triclinic RbSO4F (space group P-1, #2), P_{S} defect, doped with 25% phosphorus
functional: r2SCAN+D3(BJ)-ATM
theoretical largest energy gap near the Fermi level: 2.770 eV
theoretical occupied-unoccupied gap: 0.700 eV

orthorhombic Y3Ir (space group Pnma, #62)
functional: r2SCAN
density of states within about 0.4 eV of the Fermi energy: 0.960 states/eV per atom

rhombohedral Pt3Ag2 (space group R-3m, #166), (10-11) slab, 7.2 Å slab
functional: HSE06
density of states within about 0.2 eV of the Fermi energy: 0.685 states/eV per atom

ZrPtSi2 (space group P21/m)
functional: PBEsol
density of states within about 0.4 eV of the Fermi energy: 0.251 states/eV per atom